Ge13Si (R3) by GFN1-xTB (tight binding) → K_0 68 GPa
yttrium zinc nickel germanide (YZnNiGe2) (I-4m2) by PBEsol → K_0 114 GPa
HfZrTaWSi2 (Pmn21) by MACE-MPA-0 (machine-learned potential) → K_0 196 GPa
Sc3CrS6 (R-3) by MACE-MPA-0 (machine-learned potential) → K_0 61 GPa
ScAgAl (P-62c) by PET-OMAD-S (machine-learned potential) (remark: doubtful) → K_0 88 GPa
Ni6AuAg3InSn (P3m1) by PBEsol → K_0 131 GPa
CaMg2CdSe4 (I4/mmm) by r2SCAN → K_0 63 GPa
Ca-Hf-Ir compound Ca2HfIr3 (P6_3/mmc) by PET-OMat-S (machine-learned potential) → K_0 132 GPa